{"formula": "hexagonal Gd2O3", "case": "neutral missing O atom (6-fold site), 30-atom simulation cell", "xc": "r²SCAN", "net spin moment of the cell [μB]": 84, "largest spin moment on one atom [μB]": 6.822}
{"formula": "β-Si3N4", "sg": "P63/m", "case": "C substituting for N (site 1 of 2), 1 in 16", "xc": "PBE+D3(BJ)", "remark": "doubtful", "net spin moment of the cell [μB]": 1}
{"formula": "GaAl3P4", "sg": "P1", "case": "neutral Ga-on-P antisite (site 2 of 4), 32-atom cell", "xc": "GGA-PBEsol", "remark": "doubtful: it relaxed to a cell whose proportions differ from the given one's by over 8%", "net spin moment of the cell [μB]": 1.984, "largest spin moment on one atom [μB]": 0.340}
{"formula": "PbTi3O8", "sg": "Cmmm", "case": "neutral Ti vacancy (site 1 of 2), 24-atom cell", "xc": "GGA-PBE", "net spin moment of the cell [μB]": 3.993, "largest spin moment on one atom [μB]": 0.370}
{"formula": "HCdOCl", "sg": "P63mc, hexagonal", "case": "Ag-for-Cd substitution, 1-in-8 replacement", "xc": "r²SCAN", "net spin moment of the cell [μB]": 1, "largest spin moment on one atom [μB]": 0.415}
{"formula": "2H-WS2", "sg": "P63/mmc", "case": "neutral W-on-S antisite, 24-atom cell", "xc": "vdW-DF-cx", "net spin moment of the cell [μB]": 2, "largest spin moment on one atom [μB]": 1.467}
{"formula": "2H-WSSe", "sg": "P63mc, hexagonal", "case": "neutral S antisite on the W site, 24-atom simulation cell", "xc": "LDA", "remark": "doubtful: the moment doesn't fit the electron count, so bands are partly filled on this k-mesh", "net spin moment of the cell [μB]": 0.562, "largest spin moment on one atom [μB]": 0.127}
{"formula": "FeCr2O4", "sg": "Fd-3m, cubic", "case": "neutral missing Fe atom, 28-atom simulation cell", "xc": "GGA-PBE", "net spin moment of the cell [μB]": 10, "largest spin moment on one atom [μB]": 3.630}